Calculated properties

PBEsol predicts that Ba substituting for Rb in RbCsPtI6 (F-43m) (1 in 4) (remark: doubtful) has a substitution energy of -2.18 eV.
PBEsol gives C4Ti3W (R-3m) (remark: doubtful: it includes the strain energy of another functional's geometry) a heat of formation of -0.77 eV per atom.
PBE predicts that the neutral Li vacancy (site 1 of 2) in Li2NbO6Ta (R3) (40-atom cell, from the pure elements) (remark: doubtful: it includes the strain energy of another functional's geometry) has an E_f of 5.08 eV.
PBE+D3(BJ) gives the (10-10) surface of InBi (P63/mmc) (3.6 Å film) (remark: doubtful) a density of states within about 0.2 eV of the Fermi energy of 0.500 states/eV per atom.
PBE+rVV10L predicts that the ordered W0.5Mo0.5 (110) surface (Cmme) (9.0 Å film) (remark: doubtful: it includes the strain energy of another functional's geometry) has a surface energy σ of 3.59 J m⁻².
PBEsol predicts that the neutral La vacancy in FeB-type lanthanum monosilicide (32-atom cell) (remark: doubtful: the average over energy may be far from the value at the Fermi level itself, and can even change the other way) has a density of states within about 0.4 eV of the Fermi energy of 0.798 states/eV per atom.
PBEsol predicts that AlC2W3 (P63/mmc) has a lattice parameter a of 3.035 Å and a c of 18.53 Å.
SevenNet-l3i5 (machine-learned potential) gives Zr4CuHg (P4/mmm) a VRH shear modulus G of 21.10 GPa, an E_Hill of 58.90 GPa, a c11 of 110.9 GPa, a c12 of 77.91 GPa, a c13 of 91.74 GPa and a c33 of 105.3 GPa.